gaseous GaMe3⁺, doublet, cation of: trimethylgallium (TMGa) / ωB97X-D3(BJ) / shortest Ga-C distance (center to ligand) 1.922 Å / longest Ga-C distance (center to ligand) 2.358 Å / smallest C-Ga-C angle 100 degrees / largest C-Ga-C angle 159 degrees
gaseous GaEt2Cl⁺, doublet, cation of: chlorodiethylgallium / ωB97X-D3(BJ) / shortest Ga-C distance (center to ligand) 1.953 Å / longest Ga-C distance (center to ligand) 2.220 Å / Ga-Cl distance 2.079 Å / C-Ga-C angle 109 degrees / smallest C-Ga-Cl angle 106 degrees / largest C-Ga-Cl angle 146 degrees
gaseous Ga(EtCp)Me2, name: (ethylcyclopentadienyl)dimethylgallium / ωB97X-D3(BJ) / shortest Ga-C distance (center to ligand) 1.957 Å / longest Ga-C distance (center to ligand) 3.140 Å / C-Ga-C angle 125 degrees / smallest C-Ga-EtCp angle 98 degrees / largest C-Ga-EtCp angle 137 degrees
gaseous [Ga(nPr)3]2 / PBE0-D3(BJ) / shortest Ga-C distance (centre to ligand) 1.973 Å / longest Ga-C distance (centre to ligand) 2.298 Å / intrinsic atomic orbital charge on the central Ga 0.75 e / Bader charge on the central Ga 1.28 e / distance between the two central atoms 2.556 Å